DFT results

- Na2SeO4 (space group Fddd): WC me* 0.55 m₀
- hexagonal InGa2N3 (space group P6_3mc), C-for-N substitution (next to 4 Ga), 5.56% C-doped: WC (remark: doubtful) total magnetization of the cell 0.001 μB, highest spin magnetic moment among all atomic sites 0.000 μB